Simulation summary

BaV(BF4)F6 [#62] / r2SCAN meta-GGA / energy of formation: -3.36 eV/atom
K2CaZnAs2 [#72] / r²SCAN+rVV10 / hole mass (along a): 0.57 m_e / hole mass (along c): 1.7 m_e / hole mass (along b): 3.3 m_e
CuCo2(PO4)2 [#2] / r²SCAN+U shifted to the HSE06 gap / refractive index at long wavelengths: 1.77 / electronic permittivity: 3.13 / refractive index at 589 nm: 1.80 / birefringence at long wavelengths: 0.131 / birefringence at 589 nm: 0.160 / Abbe number: 30
Sc2Ti4Si3N3 [C2/c] / r2SCAN meta-GGA / states at the Fermi level per eV per atom of its element (Sc 3d): 0.57 / states at the Fermi level per eV per atom of its element (Ti 3d): 0.78 / states at the Fermi level per eV per atom of its element (Si 3p): 0.18 / states at the Fermi level per eV per atom of its element (N 2p): 0.052